DFT results

Within ωB97X-D3(BJ), gaseous Te(NMe2)2⁺ (doublet, cation of: bis(dimethylamido)tellurium) is found to have a min. Te-N distance (centre to ligand) of 1.919 Å, a largest Te–N separation between centre and ligand of 1.984 Å and a ∠N–Te–N of 101 deg.